MgAl12 (R-3); r²SCAN; theoretical density 2.72 g/cm³; ΔE vs. competing phases 14 meV atom⁻¹; atomisation energy per atom 3.44 eV atom⁻¹; DOS at E_F 0.35 per eV per atom
Hf5Ga2C3 (R-3m); r²SCAN; theoretical density 11.45 g/cm³; ΔE vs. competing phases 9 meV atom⁻¹; atomisation energy per atom 6.94 eV atom⁻¹; DOS at E_F 0.23 per eV per atom